Task: estimate the rev-vdW-DF2 result for the α-Al<sub>2</sub>O<sub>3</sub>(0001)-supported Ag_3 cluster (bare support) (lowest-energy geometry found, no chemical reaction with the support) (remark: the same calculation in r2SCAN+rVV10 missed its lab check; the flat form isn't level).
Answer: binding energy per atom against isolated adatoms (positive if bound) 0.92 eV, energy to detach one atom as an isolated adatom 0.82 eV, energy per atom relative to the bulk metal 1.19 eV and binding energy per atom against free atoms (positive if bound) 1.57 eV

Task: estimate the rev-vdW-DF2 result for In2 on S-deficient monolayer MoS<sub>2</sub> (freestanding, one S vacancy per 16 top S sites) (lowest-energy geometry found, no chemical reaction with the support) (remark: the same calculation in r2SCAN+rVV10 missed its lab check; each separated part has a vacancy of its own; the flat form isn't level).
Answer: binding energy per atom against isolated adatoms (positive if bound) -0.20 eV and energy to detach one atom as an isolated adatom -0.41 eV

Q: What does r2SCAN+rVV10 give for Ir5 cluster adsorbed on graphene (lowest-energy geometry found, no chemical reaction with the support) (remark: this method missed its lab check)?
A: The binding energy per atom against isolated adatoms (positive if bound) is 2.77 eV, the energy to detach one atom as an isolated adatom is 3.73 eV, the energy per atom relative to the bulk metal is 3.63 eV, the binding energy per atom against free atoms (positive if bound) is 3.95 eV and the energy to split into adsorbed clusters of 3 and 2 atoms is 4.13 eV.

Task: estimate the PBEsol result for silver cluster (n = 3) on a bare TiN(111) substrate with an titanium-terminated surface (lowest-energy geometry found, no chemical reaction with the support) (remark: the same calculation in r2SCAN+rVV10 missed its lab check; the slab's magnetism may be an artefact).
Answer: binding energy per atom against isolated adatoms (positive if bound) 0.12 eV, energy per atom relative to the bulk metal -0.30 eV and binding energy per atom against free atoms (positive if bound) 3.39 eV

Q: What does HSE06+D3(BJ)//r2SCAN+rVV10 give for the α-MoO<sub>3</sub>(010)-supported Mo_4 cluster (bare support) (lowest-energy geometry found, no chemical reaction with the support) (remark: the same calculation in r2SCAN+rVV10 missed its lab check; an atom lies within the surface; a larger cell may hold a lower, longer shape; the program warned about an electronic state)?
A: The binding energy per atom against isolated adatoms (positive if bound) is 0.20 eV, the binding energy per atom against free atoms (positive if bound) is 4.86 eV and the energy to split into adsorbed clusters of 2 and 2 atoms is 0.03 eV.

Task: estimate the PBEsol result for the Rh_6 cluster on the clean wurtzite ZnO(10-10) surface (lowest-energy geometry found, no chemical reaction with the support) (remark: the same calculation in r2SCAN+rVV10 missed its lab check; rests on an intact structure that is metastable against reacting with the surface).
Answer: binding energy per atom against isolated adatoms (positive if bound) 1.88 eV, energy to detach one atom as an isolated adatom 2.44 eV, energy per atom relative to the bulk metal 2.04 eV, binding energy per atom against free atoms (positive if bound) 4.63 eV, energy to split into adsorbed clusters of 4 and 2 atoms 3.25 eV and energy to split into adsorbed clusters of 3 and 3 atoms 3.17 eV

Task: estimate the r2SCAN+rVV10 result for a 4-atom Ti cluster on bare AlN(10-10) (lowest form found, unreacted with the surface) (remark: this method missed its lab check; the flat form isn't level).
Answer: binding energy per atom against isolated adatoms (positive if bound) 0.40 eV, energy to detach one atom as an isolated adatom 0.72 eV, energy per atom relative to the bulk metal 0.83 eV and binding energy per atom against free atoms (positive if bound) 4.05 eV

Task: estimate the PBEsol result for a cluster of 5 Au atoms on adsorbate-free tetragonal W<sub>2</sub>N(001) isostructural with β-Mo<sub>2</sub>N (lowest-energy geometry found, no chemical reaction with the support) (remark: the same calculation in r2SCAN+rVV10 missed its lab check; the surface is metastable, as it has a lower form).
Answer: binding energy per atom against isolated adatoms (positive if bound) -0.01 eV, energy to detach one atom as an isolated adatom 0.39 eV, energy per atom relative to the bulk metal -0.45 eV, binding energy per atom against free atoms (positive if bound) 4.19 eV and energy to split into adsorbed clusters of 3 and 2 atoms 1.79 eV

Task: estimate the rev-vdW-DF2 result for a 3-atom Cu cluster on bare bixbyite In2O3(111) (lowest-energy geometry found, no chemical reaction with the support) (remark: the same calculation in r2SCAN+rVV10 missed its lab check).
Answer: binding energy per atom against isolated adatoms (positive if bound) -0.03 eV, energy per atom relative to the bulk metal 0.93 eV and binding energy per atom against free atoms (positive if bound) 2.66 eV

Q: What does RPBE give for a 3-atom Ti cluster on θ-TaN(0001) with a full layer of NH in the sites of the next N (lowest-energy configuration found, surface reaction allowed) (remark: the same calculation in r2SCAN+rVV10 missed its lab check; it reacts with the surface, and a lower structure may well be missing; an idealized termination)?
A: The binding energy per atom against isolated adatoms (positive if bound) is 0.19 eV, the energy per atom relative to the bulk metal is -1.54 eV and the binding energy per atom against free atoms (positive if bound) is 6.35 eV.

Q: What does RPBE give for platinum cluster containing 2 atoms, supported on molybdenum(110) (lowest-energy geometry found, no chemical reaction with the support) (remark: the same calculation in r2SCAN+rVV10 missed its lab check)?
A: The binding energy per atom against isolated adatoms (positive if bound) is -0.02 eV, the energy to detach one atom as an isolated adatom is -0.03 eV, the energy per atom relative to the bulk metal is -0.85 eV and the binding energy per atom against free atoms (positive if bound) is 5.68 eV.

Q: What does r2SCAN+rVV10 give for Ru_4 on one layer of hexagonal BN (h-BN) (lowest-energy geometry found, no chemical reaction with the support) (remark: this method missed its lab check)?
A: The binding energy per atom against isolated adatoms (positive if bound) is 2.09 eV, the energy to detach one atom as an isolated adatom is 3.08 eV, the energy per atom relative to the bulk metal is 3.69 eV, the binding energy per atom against free atoms (positive if bound) is 2.98 eV and the energy to split into adsorbed clusters of 2 and 2 atoms is 4.01 eV.